With DFT-PBEsol, we obtain for W2Nb (#139) a lowest ω_opt(Γ) (< 0 if imaginary) of 160.1 1/cm, a 300 K lattice-scattering resistivity in the basal plane of 3.203 micro-ohm cm, a phonon-limited electrical resistivity ρc at room temperature of 3.854 micro-ohm cm, a dimensionless electron–phonon coupling λel-ph of 0.164 and an electronic mean free path ℓ at room temperature of 28.69 nm.